First-principles data

| compound | symmetry | system | functional | remark | result |
|---|---|---|---|---|---|
| Ru | P6_3/mmc | Ru vacancy at the coherent (10-11) twin boundary | RPBE on r2SCAN geometries | not checked against measurements | segregation energy (on the tighter site in the fault plane, negative if bound) -0.677 eV |
| methyl-terminated amorphous SiO2 with residual OH (2.8 Si-CH3 and 1.4 OH per nm²), a model of SiOCH | - | reaction O-H* + Ru(cymene)(chd) → O-Ru(cymene)(chd·H)* (Ru(cymene)(chd) = (1,3-cyclohexadiene)(p-cymene)ruthenium) at a full inhibitor layer of bis(dimethylamino)dimethylsilane (bound by SiMe2(NMe2)2 + H* → SiC4H12N* + C2H7N; 0.7 per nm²), simulation cell cross-section 1.45 nm² | optB88-vdW//r2SCAN+rVV10 | not checked against measurements; from a constrained structure, not a true saddle; one patch of a glass that a learned potential made; the slab may have a lower form | transition-state energy (relative to the separated reactants) 0.65 eV; activation barrier (from the adsorbed state) 1.78 eV; shift of the transition-state energy by the inhibitor (inhibited less uninhibited surface, each at its best site) 0.93 eV |
| substrate-free ZrO2 film 6 cation layers thick, cut parallel to the (110) plane of the tetragonal P42/nmc crystal | - | orientation given for a 3.6 × 3.6 × 5.2 Å bulk cell, each surface carrying 2 adsorbed HCl per 26 Å² | r2SCAN+rVV10 | not checked against measurements; it may have no barrier to the lower form; only metastable | mean bond length in cation layer 1 (counted from the surface, mean of both faces) 2.211 Å; mean bond length in cation layer 2 (counted from the surface, mean of both faces) 2.171 Å; mean bond length in cation layer 3 (counted from the surface, mean of both faces) 2.156 Å |
| Ag3/W(110) | - | without surface reaction | RPBE | the same calculation in r2SCAN+rVV10 missed its lab check; the heaped form may be barely stable, or a saddle | energy of the heaped or upright form less the flat-lying form 1.00 eV |
| 2H-MoSe2 (space group P63/mmc) doped with 2.0×10²¹ cm⁻³ tantalum occupying 12.5% of the molybdenum sites | - | bulk layered crystal, periodic array of neutral dopants, at the undoped r2SCAN+rVV10 lattice, site symmetry -6m2 | r2SCAN+rVV10 | not checked against measurements; the moment in the relaxation may come from a coarse k-mesh | magnetic moment per dopant 0.37 μB |
| NiAl | Pm-3m | ledge along [011] on the (100) surface terminated by the Al layer, unreconstructed, one layer high, from the vicinal (6 -1 1) surface with terraces 12.2 Å wide, second lowest-energy edge termination in PBEsol at midway chemical potentials, whose least coordinated atom is Al with 6 neighbours, stoichiometric | RPBE on rescaled PBEsol geometries | the same calculation in r2SCAN+rVV10 missed its lab check | step formation energy per period 322 meV; step formation energy per length 78.2 meV/Å |
| amorphous hydrogenated silicon carbonitride (a-SiCN:H) containing 21 at.% hydrogen (Si46N32C26H28 model) | - | one HF molecule, site of lowest insertion energy in one supercell, nearest atom of the unperturbed glass 2.01 Å from its center, tightest contact H–N 1.62 Å | rev-vdW-DF2 on r2SCAN+rVV10 geometries | not checked against measurements; the glass is a bond-switching model; for the intact gas, which may also react with the glass | solution energy (from the free gas, negative if bound) -0.72 eV |
| neutral H loss channel in DEA to gaseous AlH3(OH2) leaving AlH2(OH2)⁻ as a loosely bound complex | - | - | PBE0-D3(BJ)//ωB97X-D3(BJ) | not checked against measurements | thermochemical threshold energy at 0 K 2.62 eV |
| reaction Mo((CH3)3CN)2(N(CH3)2)2* → Mo((CH3)3CN)(N(CH3)2)2* + (CH3)3CN* on Si-terminated tetragonal MoSi2(112) | - | - | rev-vdW-DF2 | this method missed its lab check; only an estimate, as no saddle converged | activation barrier from the adsorbed reactant 1.72 eV; energy of the transition state relative to the gas-phase reactant -1.36 eV |
| two-atom system of uncharged Mn and Tl in free space | - | lowest state found, head-on (180° c.m. scattering), c.m. energies | scalar-relativistic CCSD(T) | not checked against measurements; lacks spin-orbit coupling, which matters here | distance of closest approach (at 1 eV) 2.252 Å; distance of closest approach (at 3 eV) 2.037 Å; distance of closest approach (at 10 eV) 1.738 Å; distance of closest approach (at 30 eV) 1.463 Å; distance of closest approach (at 100 eV) 1.152 Å |
| the gas-phase reaction BCl2(dmp) → BCl2 + dmp | - | dmp: 3-dimethylaminopropyl | PBE0-D3(BJ) | not checked against measurements | bond dissociation enthalpy at 298 K 513.8 kJ/mol; reaction entropy at 298 K and 1 bar 232 J/(mol K) |
| yttrium-doped zinc blende AlN, 33.3 at.% on the cation sublattice | - | zero pressure, one Al32Y16N48 SQS | DFT (LDA) | the same calculation in HSE06 missed its lab check | calculated band gap (counting any defect levels) 2.52 eV |
| ZnCl2 on hydroxylated α-Al2O3(0001) with 15.3 bridging OH per nm² | - | adsorbed without dissociation, 0.73/nm² | r2SCAN+rVV10 | - | net Bader charge on the adsorbate -0.09 e; vacuum level shift on adsorption 1.51 eV |
| splitting of the silicon model compound Si(SiH3)F2-SiH3 at the Si-Si bond by HF in water | - | 1 further explicit water, etchant at 1 mol/L, direct path with no adduct | ωB97M-V/C-PCM//B3LYP-D4 | this method missed its lab check; the change with temperature is unreliable | log10 of the Eyring rate per bond in s⁻¹ (80 °C, 1 mol/L of etchant) -8.6 |
| dissociation of gaseous Ag(OH) into Ag and OH | - | - | ωB97M-V//ωB97X-D3(BJ) | not checked against measurements | bond dissociation energy at 0 K 2.45 eV |
| otherwise clean GaN(10-10) | - | reaction C2H5* → H* + C2H4(g) (β-hydride elimination; the group's β H atom goes to a surface Ga atom that is two bonds from its site) at two bonded surface atoms (Ga-C2H5 and N-H), 1.32 nm² cell | transition-state theory on HSE06-D3(BJ)//r2SCAN+rVV10 | not checked against measurements; the products lie above the transition state | log10 of the rate constant of crossing the barrier in s⁻¹ (700 °C) 5.1; log10 of the rate constant of crossing the barrier in s⁻¹ (900 °C) 6.5; log10 of the rate constant of crossing the barrier in s⁻¹ (1100 °C) 7.5 |
| antipolar o-HfO2 (Pbca) with Ce substituted at 6.25% of the cation sites | - | εxx = εyy = -1% referred to the polar phase's (111) plane, this phase's own lowest-energy orientation, one SQS realization, Hf30Ce2O64 | r2SCAN+rVV10 | not checked against measurements | energy relative to the polar Pca21 film -15.6 meV per formula unit |
| amorphous In-Ga-Zn oxide (In:Ga:Zn = 4:1:1) | - | In atom (bonded to 5 O; to 6 O without the defect; 2.56 Å from the defect) at an O vacancy holding one H (charge +1; as H on metal; the missing O was bonded to 2 In, 1 Ga and 1 Zn; nearest metals Ga at 2.0 Å, Zn at 2.2 Å, In at 2.4 Å, In at 2.6 Å and In at 2.8 Å) | DFT-r2SCAN | such values missed their lab check, which had only other elements; a learned potential made the glass | quadrupole coupling C_Q of ¹¹⁵In 189 MHz; field-gradient asymmetry η 0.49 |
| low-density amorphous structure of InGaZnO4 at 5.53 grams per cubic centimetre | - | Ga atom (bonded to 4 O; 3.88 Å from the defect) at an O vacancy (charge +2; the missing O was bonded to 1 In and 2 Ga; nearest metals In at 2.1 Å, Ga at 2.6 Å, Ga at 2.6 Å, In at 3.3 Å and Zn at 3.4 Å) | LAK on r2SCAN geometries | such values missed their lab check; a learned potential made the glass | quadrupole coupling C_Q of ⁷¹Ga 14.6 MHz |
| single Cu adatom at an A-type step on Cu(111) with Ge in every other edge site | - | - | transition-state theory on RPBE with r2SCAN+rVV10's prefactor | the same calculation in r2SCAN+rVV10 missed its lab check on barriers; the added element's arrangement is assumed | rate per path of descending the step by a hop (25 °C) 4.4e+07 s⁻¹; rate per path of descending the step by a hop (100 °C) 3.8e+08 s⁻¹; rate per path of descending the step by a hop (250 °C) 4.5e+09 s⁻¹; rate per path of descending the step by a hop (400 °C) 1.8e+10 s⁻¹ |
| activated complex through which HfF4 and SiH2Cl2 exchange ligands in the gas phase to form HfHF3 and SiHCl2F | - | singlet pathway, elementary step 2 of 2 | ωB97X-D3(BJ) | - | Si-F distance (bond that the reaction forms) 1.63 Å; Si-F Mayer bond order (bond that the reaction forms) 0.95 |
| gaseous MoO2Cl2(NHMe2) | - | name: dichloro(dimethylamine)dioxomolybdenum | ωB97M-V//ωB97X-D3(BJ) | not checked against measurements | vertical ionization energy 10.68 eV; adiabatic ionization energy (the cation is in loosely held pieces) 8.60 eV; vertical electron affinity 1.76 eV; adiabatic electron affinity 2.33 eV; anion vertical detachment energy 2.74 eV |
| CCHCHC on Ir(111) | - | - | r2SCAN+rVV10//rev-vdW-DF2 | the same calculation in rev-vdW-DF2 missed its lab check | formation energy (against CH4(g) and H2(g)) 4.08 eV |
| isolated H adatom on a free-standing β-As monolayer | - | - | rev-vdW-DF2 | not checked against measurements | binding energy of the free neutral atom to the sheet (positive if bound) 1.35 eV |